{"compound": "pristine W(100)", "system": "one impact of a neutral 8 eV He atom, incident along the normal, on a line that passes 0.90 Å from W at the top and 1.31 Å from W 1.5 Å below the top, slab at 0 K, at the moment of the greatest force on the projectile", "method": "r2SCAN molecular dynamics", "remark": "one trajectory, not a mean", "force on the projectile [eV/Å]": 22.2, "distance from the projectile to the nearest W atom [Å]": 1.32, "depth of the projectile (below the host's highest atom, negative above it) [Å]": -0.88, "kinetic energy of the projectile [eV]": 2.20}
{"compound": "bare TiN(100)", "system": "reaction MoO2Cl2 → MoO2Cl* + Cl* at a full inhibitor layer of HCOOH (bound by HCOOH → CHO2* + ½ H2; 5.6 per nm²), less one molecule per cell,, 1.78 nm² cell, gas at 10 Pa", "method": "transition-state theory on rev-vdW-DF2//r2SCAN+rVV10", "remark": "not checked against measurements; from a constrained structure, not a true saddle; with estimated vibrations", "log10 of the reverse rate constant in s⁻¹ (400 °C)": 12.0, "log10 of the forward rate per site in s⁻¹, ignoring the reverse reaction (400 °C)": 4.2}